Nb₆Cu₃Ag in Amm2 by AM05 (remark: doubtful: it includes the strain energy of another functional's geometry) -> alloy formation enthalpy from the I4/mmm parent compounds Nb₃Cu₂ and Nb₃Ag₂ 14.25 meV atom⁻¹